Computed values

compound, system, functional, Ge-F distance at the transition state (a bond that the reaction forms) [Å], Ge-H distance at the transition state (a bond that the reaction forms) [Å], fluorine–hydrogen separation in the transition state for the bond that breaks [Å], scissile Ge–Ge bond length in the transition-state geometry [Å], lower limit on the imaginary-mode frequency νi at the saddle point [cm⁻¹]
fluorine-terminated germanium (110) with one Ge-F bond per top-layer atom, "etch step (*Ge)GeF3 + HF(g) → *GeH + GeF4(g) (HF breaking the last Ge-Ge back bond; once the site has reacted with 2 F2), A_cell = 1.36 nm²", r²SCAN+rVV10, 1.97, 1.85, 1.17, 2.80, 855